First-principles data

formula; symmetry; case; functional; remark; result; experiment
rhombohedral Mg9Zn2O10(OH)F; #166; -; r2SCAN+rVV10; -; volume per atom 9.2 Å³/atom; -
tetragonal LiAlSi2P4; #82; -; derived from HSE06, and from the study of doping limits (r2SCAN+rVV10, against HSE06's band edges); -; separation of the n-type and p-type Fermi-level pinning energies 1.06 eV; -
orthorhombic cobalt scandium oxide (CoScO3); #62; -; DFT (r2SCAN); -; "rigidity modulus 118 GPa; elastic modulus 303 GPa"; -
orthorhombic MgZnAlO2(BO3); #55; -; DFT (r2SCAN); -; volume per atom 9.1 Å³/atom; -
tetragonal intermetallic Pt2AuAl(001) surface; #123; -; DFT (r2SCAN); -; surface formation energy 1.24 J/m2; -
monoclinic samarium cobalt hafnium oxide (Sm2CoHfO6); #14; -; r2SCAN+U+rVV10; 4f levels left out; "calculated Eg^dir 3.58 eV; bandgap calculated with spin–orbit coupling (SOC) 3.52 eV"; -
Ir3Ge7; Im-3m; -; DFT (r2SCAN); -; volume per atom 16.5 Å³/atom; -
Pb2CrO4; P42/mbc; -; hybrid DFT (HSE06); -; calculated Eg^dir 0.87 eV; -
tetragonal cesium tantalum niobium sulfide (CsTa18Nb4S4); #123; -; DFT (r2SCAN); -; "rigidity modulus 39 GPa; elastic modulus 104 GPa"; -
tetragonal intermetallic SrMg2Rh2; #139; -; DFT (r2SCAN); -; "volumetric mass density 5.41 g cm⁻³; decomposition energy (negative if stable) 80 meV/atom; cohesive energy (E_coh) 3.53 eV per atom; DOS at EF 0.36 per eV per atom"; -
tetragonal intermetallic YAl2; #141; compare: structure; DFT (PBEsol); -; "V_PBEsol 22.03 Å³/atom; formation energy calculated with the PBEsol functional -0.398 eV per atom"; YAl2 (Fd-3m): formation enthalpy = -151 kJ/mol (298 K)
monoclinic Ti7Ta2Sn2C6As2; #10; -; DFT (r2SCAN); -; formation energy -0.88 eV per atom; -
rhombohedral HgTi4Se8I; #160; -; r2SCAN+rVV10; -; formation energy -1.04 eV per atom; -
orthorhombic yttrium indium selenide (YInSe3); #36; -; r2SCAN+rVV10; -; "volumetric mass density 5.00 g cm⁻³; decomposition energy (negative if stable) 24 meV/atom; cohesive energy (E_coh) 4.42 eV per atom"; -
monoclinic vanadium oxide (V2O5); #12; -; derived from HSE06, and from the study of self-trapping (r2SCAN+rVV10, with the carrier's self-interaction removed); -; calculated band-gap energy reduced by the depth of the small hole polaron level 2.10 eV; -
orthorhombic NaTa2Si4N8; #58; -; DFT (r2SCAN); -; formation energy -1.18 eV per atom; -
hexagonal vanadium tungsten carbide (VW3C4); #186; -; DFT (PBEsol); -; formation energy -0.25 eV per atom; -
rhombohedral thallium hafnium nitride (Tl2Hf7N6); #166; -; DFT (r2SCAN); -; "volumetric mass density 13.63 g cm⁻³; decomposition energy (negative if stable) 84 meV/atom; cohesive energy (E_coh) 6.64 eV per atom; DOS at EF 0.28 per eV per atom"; -
trigonal intermetallic CoNiZn; #164; -; DFT (r2SCAN); -; formation energy -0.02 eV per atom; -
monoclinic calcium manganese nitride (Ca5Mn2N6); #6; He interstitial; DFT (r2SCAN); -; "binding energy of a single interstitial He atom -0.23 eV; ΔV on adding one He atom 1.6 Å3; change in total cell magnetisation on addition of one helium atom 0.00 μB"; -
cubic intermetallic Fe5Co3(310) surface; #229; -; DFT (r2SCAN); -; surface formation energy 2.91 J/m2; -
tetragonal silver iridium oxide (Ag8Ir8O27); #115; neutral O vacancy defect; DFT (r2SCAN); -; vacancy-induced change in total magnetic moment 0.00 μB; -
monoclinic tin tantalum oxide (Sn2Ta2O7); #13; -; DFT (r2SCAN); -; "rigidity modulus 22 GPa; elastic modulus 55 GPa"; -
BaRh2Bi2; P21/m; -; r2SCAN+rVV10; -; formation energy -0.52 eV per atom; -
FeGaO3; R-3; -; a learned potential, on slabs that it relaxed and DFT didn't; -; "mean surface energy γ of the equilibrium morphology (slabs relaxed by ML force field, not by DFT) 1.59 J/m2; percentage area of the dominant form in the equilibrium habit, from slabs optimised with a machine-learned interatomic potential and not DFT 27 %; Wulff shape flatness (MLIP-relaxed slabs, no DFT relaxation) 1.12; equilibrium morphology elongation (slabs optimised with an ML potential, not with DFT) 1; Wulff shape sphericity (MLIP-relaxed slabs, no DFT relaxation) 0.96"; -
rhombohedral Ca2SeS; #166; P on the S site; r2SCAN+rVV10, against HSE06's band edges; -; "donor ionisation energy (EC − ED) 3.04 eV; dopant acceptor ionization energy EA − EV 1.08 eV; trap depth of the deepest defect level, relative to the nearest band edge 1.08 eV"; -
orthorhombic lead oxide (PbO); #26; -; G0W0 from r2SCAN (with r2SCAN's spin-orbit coupling added); -; "calculated smallest direct gap from G0W0 with spin-orbit coupling 2.95 eV; calculated direct QP gap minus fundamental QP gap (G_0W_0, SOC included) 0.23 eV"; -
orthorhombic NaSrCaSiO4F; #46; -; DFT (r2SCAN); -; "volumetric mass density 3.94 g cm⁻³; decomposition energy (negative if stable) -1 meV/atom; cohesive energy (E_coh) 5.65 eV per atom"; -
trigonal gadolinium carbide (Gd2C); #164; -; DFT (r2SCAN); -; "volumetric mass density 7.70 g cm⁻³; decomposition energy (negative if stable) -105 meV/atom; cohesive energy (E_coh) 5.55 eV per atom; DOS at EF 0.44 per eV per atom"; -
tetragonal yttrium bismuth oxide (YBiO); #129; -; r2SCAN+rVV10; -; total magnetic moment per atom 0.00 μB per atom; -
orthorhombic Pr3SmPd2Sn2O14; #25; -; DFT (r2SCAN); -; volume per atom 13.2 Å³/atom; -
tetragonal barium niobium oxide (BaNb2O3); #139; -; DFT (r2SCAN); -; "volumetric mass density 6.89 g cm⁻³; cohesive energy (E_coh) 6.42 eV per atom; DOS at EF 0.345 per eV per atom"; -